crystal; symmetry; theory; energy of mixing ΔE_mix (reference states: Fe5Rh3 and Fe5Co3, both in space group Im-3m) [meV atom⁻¹]; Voigt–Reuss–Hill shear modulus [GPa]; Hill-averaged Young's modulus [GPa]; maximum zone-centre vibrational frequency of the computational cell [cm⁻¹]; Hill-averaged Poisson ratio; speed of sound (longitudinal, polycrystalline) [km s⁻¹]
tetragonal Co2Fe5Rh; I4/mmm; PBEsol; 20.81; 102.3; 264.8; 326.7; 0.294; 6.263